* (100)-cut slab of B1-MgO (Fm-3m) with 8 cationic layers and vacuum on both sides, 2×2 lateral supercell (A = 35 Å²), top and bottom surfaces each carrying 5 H$_2$O: r²SCAN+rVV10 (remark: not checked against measurements) energy relative to the bulk rock salt (Fm-3m) phase and free H2O at 0 K -138.4 meV per cation